{"compound": "MnV₂Se₃", "space_group": "P6₃/mmc, hexagonal", "method": "r2SCAN", "volume [Å³ per atom]": 19.0}
{"compound": "SiTeO₄", "space_group": "P2₁/m, monoclinic", "method": "derived from HSE06, and from the study of self-trapping (r²SCAN+rVV10, with the carrier's self-interaction removed)", "calculated band gap Eg less the depth of the STH state [eV]": 3.04}
{"compound": "ordered Ga₀.₇₅Al₁.₂₅O₃", "space_group": "C2/c, monoclinic", "method": "HSE06", "formation energy per atom [eV atom⁻¹]": -2.70}
{"compound": "CsLiAl₃SbTe₄", "space_group": "Pmm2, orthorhombic", "method": "optB86b-vdW", "crystallographic density Dx [g/cm3]": 4.38, "E_compound − E_competing phases [meV/atom]": 31}